Simulation summary

Q: What does r2SCAN give for NbW3Se6Te2 in Pm (+1.6% uniaxial strain along [010]) (remark: doubtful)?
A: The D(E) averaged from about 0.4 eV below to about 0.4 eV above EF is 0.250 states/eV per atom.